First-principles data

α-cristobalite SiO2(101) with 4.9 single silanols per nm², band of the skeletal bend at CH bonded to two C and Ru (2 modes per cell) at the reacting site before the step O-Ru(C5H5)(CO)2* + H2O → O-Ru(OH)(CO)2* + CpH (earlier: RuCpEt(CO)2 binds at O-H and loses Et as C2H6), 1.6 nm² cell
functional: rev-vdW-DF2
remark: such values missed their lab check in r2SCAN+rVV10
harmonic wavenumber (intensity-weighted mean): 592 cm-1